DFT results

Crystal	Space group	Case	Method	Remark	Result
Ga8TeSe5S2	P1	neutral Ga vacancy (site 3 of 8), 32-atom cell	HSE06+D3(BJ)	-	calculated energy gap between occupied and unoccupied states 0.000 eV
monoclinic ordered Sc$_{0.5}$Ga$_{0.5}$N	No. 12	(010) surface plane, film 6.2 angstroms in thickness	PET-OMAD-S (machine-learned potential)	doubtful: the cells may differ in a second way, such as a distortion that only some of them made, so their differences needn't come from the stated change	E$_{surf}$ 2.13 J m-2
monoclinic Ag1 Mo5	No. 10	(100) surface plane, film 5.3 angstroms in thickness	r²SCAN	-	average nearest-neighbor distance ⟨d$_{NN}$⟩ 2.465 angstrom; distance between the top and bottom atomic planes of the slab 3.773 angstrom; min. internuclear distance 2.364 angstrom
LaCoGeN	P4/nmm	-	rev-vdW-DF2	doubtful: it includes the strain energy of another functional's geometry	ΔE$_{f}$ -0.91 eV/atom
rhombohedral Ca2 Pt3 Sn1	No. 166	-	optB88-vdW	-	average DOS within approximately ±0.4 eV of the Fermi level 0.447 states/eV per atom
tetragonal Ag1 Ca4 Mg1	No. 123	-	PET-OMAD-S (machine-learned potential)	-	K$_{0}$ 24 GPa
tetragonal Pt1 Rh3	No. 139	neutral Rh vacancy (site 2 of 2), Pt-rich limit, 32-atom supercell	r²SCAN	-	ΔE$_{f}$ 1.39 eV
tetragonal Ba1 Ge2 Mg2	No. 139	(100) surface plane, film 4.6 angstroms in thickness	GGA-PBEsol	-	average DOS within approximately ±0.2 eV of the Fermi level 0.315 states/eV per atom
monoclinic As4 Ca1 In2 Sr2	No. 12	-	WC	doubtful: it includes the strain energy of another functional's geometry	ΔE$_{f}$ -0.89 eV/atom
rhombohedral Cu1 Ga1 Sr2	No. 160	substitutional Ca on the Sr site (site 1 of 2), 1 out of 14	PET-MAD-S 1.6 (machine-learned potential)	-	substitution energy E$_{sub}$ -0.01 eV
SnPtS4	P-3m1	Se substituting for S (site 1 of 4), 1 in 24	ωB97X	-	calculated widest band gap in the vicinity of the Fermi level 5.777 eV; calculated energy gap between occupied and unoccupied states 5.777 eV
LaAsP	P21/c	(001) surface, 10.1 Å film	r²SCAN	-	E$_{surf}$ 1.04 J m-2
ScTi2Zn6	P6/mmm	(10-10) surface, 19.1 Å film	HSE	-	vacuum work function 4.60 eV
tetragonal ordered Mg$_{0.4}$Zn$_{0.6}$S$_{0.8}$Se$_{0.2}$	No. 119	(100) surface plane, film 5.8 angstroms in thickness	r²SCAN	-	E$_{surf}$ 0.59 J m-2
1T-silicon ditelluride	-	substitutional Br on the Te site, 1 out of 18	LDA	-	average DOS within approximately ±0.4 eV of the Fermi level 0.397 states/eV per atom
hexagonal Cu2 Mg1 Sr1	No. 194	neutral C at an interstitial site, 32-atom cell, chemical potentials of the pure elements	PET-OMat-S (machine-learned potential)	-	ΔE$_{f}$ 1.85 eV